Task: estimate the learned potential, on a structure that it relaxed and DFT didn't result for the (0001) surface plane of HfZr2Au2N2 in R-3m, #166 (slab: large).
Answer: OH adsorption energy from a machine learning potential (structure relaxed with that potential, not DFT) 0.50 eV

Q: What does r²SCAN give for Mo5N3 in P63/mmc, #194?
A: The modulus of rigidity (G) is 110 GPa and the Young's modulus E is 298 GPa.